DFT results

KAuO₂ (010) [Pmmm]/Sr₃As₄ (110) [Fdd2] interface
functional: r2SCAN+rVV10 with HSE06 band edges
band offset VBM(film) − VBM(substrate): -1.97 eV
band offset CBM(film) − CBM(substrate): -0.20 eV

InVO₄ (010) [Cmcm]/KLaO₂ (0001) [R-3m] stack
functional: r2SCAN+rVV10
W_sep: 0.40 J/m²
shortest distance across the interface: 2.68 Å
interface dipole potential step ΔV: 3.64 eV

largely disordered NiPb on top of amorphous Al₂O₃, interfacial oxygen 7 nm⁻²
functional: r2SCAN meta-GGA
remark: a learned potential made the glass
electrode work function (WF) after interface cleavage: 4.229 eV

Re₃Ti on top of amorphous HfO₂
functional: r2SCAN with HSE06 band edges
remark: a learned potential made the glass; doubtful
Schottky barrier to the valence band: 4.027 eV

Nb₃Ge (110) [Pm-3n]/InAs (110) [F-43m] stack
functional: r2SCAN+rVV10
remark: this method failed a lab check: work of separation
W_sep: 2.94 J/m²

Be (0001) [P6₃/mmc] deposited on InSe (0001) [P-6m2]
functional: r2SCAN+rVV10 with HSE06 band edges
remark: this method failed a lab check: a barrier's change between two metals on one substrate
Schottky barrier to the conduction band: 0.73 eV
Schottky barrier to the valence band: 0.38 eV

Y₂GeO₅ (20-1) [C2/c]/YOF (0001) [R-3m] interface
functional: r2SCAN+rVV10 with HSE06 band edges
band offset VBM(film) − VBM(substrate): 0.10 eV
band offset CBM(film) − CBM(substrate): -0.69 eV

ScPt₃ (110) [Pm-3m]/SrTa₄O₁₁ (11-20) [P6₃22] stack
functional: r2SCAN+rVV10
remark: this method failed a lab check: work of separation
W_sep: 1.65 J/m²

Ru₂B₃ in contact with AlAs (110)
functional: r2SCAN meta-GGA
interface energy per unit area: 1.29 J/m²

SrZnO₂ (100) [Pnma]/BaTiSi₃O₉ (0001) [P-6c2] stack
functional: r2SCAN+rVV10
shortest distance across the interface: 1.60 Å
interface dipole potential step ΔV: -1.82 eV

Pt₃Zn in contact with Ge (100)
functional: r2SCAN meta-GGA
interface energy per unit area: -0.30 J/m²

Zn₀.₃₁₂₅Cd₀.₅Mg₀.₁₈₇₅S/ZnₓCd₁₋ₓSe (x = 0.8125) heterojunction on Zn₀.₈₁₂₅Cd₀.₁₈₇₅Se(001)
functional: HSE06+SOC
band offset CBM(second layer) − CBM(first layer): 0.103 eV
band offset VBM(first layer) − VBM(second layer): -0.749 eV
theoretical E_g(first layer): 2.716 eV
theoretical E_g(second layer): 2.071 eV

crystalline Tc on amorphous ZrO2 with 7 O/nm² between them
functional: r2SCAN meta-GGA
remark: a learned potential made the glass; this method failed its lab check
effective work function: 4.984 eV

CdSe (110) [F-43m]/CdS (110) [F-43m] interface
functional: HSE06 hybrid DFT
band offset VBM(film) − VBM(substrate): 0.61 eV

Hf3Si2 on Si(111), with segregated P
functional: r2SCAN with HSE06 band edges
remark: this method failed its lab check
Schottky barrier to the conduction band: 0.31 eV
Schottky barrier to the valence band: 0.81 eV

I4/mcm Ta2B(211) on F-43m InAs(110)
functional: r2SCAN+rVV10 with HSE06 band edges
remark: this method failed a lab check: a barrier's change between two metals on one substrate
Schottky barrier to the conduction band: -0.61 eV
Schottky barrier to the valence band: 0.90 eV

GaN with an amorphous Ti₀.₉Hf₀.₁O₁.₂₂N₀.₅₂ overlayer
functional: r2SCAN with hybrid band edges
remark: a learned potential made the glass
hole tunneling barrier: -0.019 eV

CaCd₂As₂ (0001) [P-3m1]/Rb₂CaH₄ (001) [I4/mmm] stack
functional: r2SCAN+rVV10
W_sep: 0.49 J/m²
shortest distance across the interface: 2.03 Å
interface dipole potential step ΔV: 2.78 eV

TaB (010) [Cmcm] deposited on Ba₂ZnAs₂ (010) [Ibam]
functional: r2SCAN+rVV10 with HSE06 band edges
remark: this method failed a lab check: a barrier's change between two metals on one substrate
Schottky barrier to the conduction band: 0.12 eV
Schottky barrier to the valence band: 1.00 eV

interfacial Sc occupying Ga or In lattice sites in the In₀.₂₅Ga₀.₇₅As/GaAs(001) heterostructure, areal density 1.56 × 10¹⁴ cm⁻²
functional: r2SCAN meta-GGA
bulk-to-interface segregation energy ΔE_seg (GaAs bulk reference): -0.28 eV
bulk-to-interface segregation energy ΔE_seg (In₀.₂₅Ga₀.₇₅As bulk reference): 0.05 eV
ΔE for solute transfer (bulk GaAs → bulk In₀.₂₅Ga₀.₇₅As): -0.33 eV
shift of the VBO and CBO (In₀.₂₅Ga₀.₇₅As − GaAs): 0.01 eV

film of Pb (111) on HfO₂ (110) (polar orthorhombic hafnia type)
functional: r2SCAN+rVV10
remark: this method failed a lab check: a work of adhesion's change between two substrates
W_sep: 0.72 J/m²
work of adhesion W_ad (at most 2γ_metal): 0.72 J/m²
Young contact angle θ_Y: 57 °

GaN with an amorphous Ga₀.₆Hf₀.₄O₁.₂₄N₀.₃₁ overlayer
functional: dielectric-dependent PBE0
remark: a learned potential made the glass
theoretical band gap of the dielectric: 4.632 eV

SrPd₂ (100) [Fd-3m] deposited on MgS (100) [Fm-3m]
functional: r2SCAN+rVV10 with HSE06 band edges
remark: this method failed a lab check: a barrier's change between two metals on one substrate
Schottky barrier to the conduction band: 1.07 eV
Schottky barrier to the valence band: 2.76 eV

SrSi₆N₈ (100) [Imm2]/GeTe (100) [Fm-3m] interface
functional: r2SCAN+rVV10 with HSE06 band edges
band offset VBM(film) − VBM(substrate): -2.47 eV
band offset CBM(film) − CBM(substrate): 1.69 eV

Ir (111) [Fm-3m]/B₄C (010) [Cm] stack
functional: r2SCAN+rVV10
shortest distance across the interface: 2.02 Å
interface dipole potential step ΔV: 1.00 eV

BN (100) [F-43m]/CsCuO (100) [Cmcm] stack
functional: r2SCAN+rVV10
W_sep: 1.36 J/m²
shortest distance across the interface: 1.45 Å
interface dipole potential step ΔV: 3.09 eV

TaC (100) [Fm-3m] deposited on Ba₂ZrS₄ (001) [I4/mmm]
functional: r2SCAN+rVV10 with HSE06 band edges
remark: this method failed a lab check: a barrier's change between two metals on one substrate
Schottky barrier to the conduction band: -0.17 eV
Schottky barrier to the valence band: 1.53 eV

BaGe in contact with c-BN (001)
functional: r2SCAN with HSE06 band edges
remark: this method failed its lab check
Schottky barrier to the conduction band: 2.72 eV
Schottky barrier to the valence band: 3.06 eV

film of Co (0001) on thortveitite-type Sc₂Si₂O₇ (111)
functional: r2SCAN+rVV10
interfacial distance: 1.49 Å

Ni (111) [Fm-3m] deposited on GeS (100) [Pnma]
functional: r2SCAN+rVV10 with HSE06 band edges
remark: this method failed a lab check: a barrier's change between two metals on one substrate
Schottky barrier to the conduction band: 0.64 eV
Schottky barrier to the valence band: 1.05 eV

P6/mmm NbB2(10-11) on P4/nmm ThOS(001)
functional: r2SCAN+rVV10
remark: this method failed a lab check: work of separation
W_sep: 0.98 J/m²

CoRu on top of amorphous Al₂O₃
functional: r2SCAN with HSE06 band edges
remark: a learned potential made the glass; doubtful
Schottky barrier to the valence band: 3.758 eV